We ran transition-state theory on r2SCAN+rVV10 on the reaction MoCl5 → MoCl4* + Cl* at a full inhibitor layer of dichlorodimethylsilane (bound by SiMe2Cl2 → SiC2H6* + 2 Cl*; 2.0 per nm²), less one molecule per cell, on clean W(110) (surface cell area 1.48 nm², p = 10 Pa) (remark: not checked against measurements; from a constrained structure, not a true saddle; the inhibitors move aside, over an unknown barrier; the product can fall back, so it assumes a further step that takes 1 s; with estimated vibrations) and found that its log10 of the net rate per site in s⁻¹, ignoring competing reactions (250 °C) is -2.0, its log10 of the net rate per site in s⁻¹, ignoring competing reactions (400 °C) is -1.4 and its log10 of the net rate per site in s⁻¹, ignoring competing reactions (550 °C) is -0.9.